Calculated properties

Q: What does PW91 give for Nb2InC MAX phase [P63/mmc]?
A: The electronic DOS in a window of about ±0.2 eV centered on the Fermi energy is 0.467 states/eV per atom.

Q: What does DFT (PBE) give for tetragonal AgAl3 [P4/mmm, tetragonal] (in the unit cell of CoAl3)?
A: The electronic DOS in a window of about ±0.2 eV centered on the Fermi energy is 0.312 states/eV per atom, the average Fermi velocity is 10.52 10⁵ m/s, the direction-averaged Drude plasma frequency is 9.433 eV, the intraband plasma energy for polarisation parallel to the basal plane is 10.09 eV, the product of resistivity and electron mean free path, averaged over directions is 7.158 10⁻¹⁶ Ω m² and the product of resistivity and electron mean free path in the ab plane is 6.309 10⁻¹⁶ Ω m².